According to r²SCAN+rVV10, the 6-cation-layer brookite TiO2(001) slab in vacuum (indexed on a 9.2 × 5.4 × 5.1 Å cell, with 5 HF taken up on each face per 50 Å² cell) (remark: not checked against measurements) has a surface stress along the cell's 5.44 Å edge (positive if tensile) of -0.41 N/m, a surface stress perpendicular to the cell's 5.44 Å edge (positive if tensile) of -0.51 N/m and a magnitude of the shear surface stress along the cell's 5.44 Å edge of 0.51 N/m.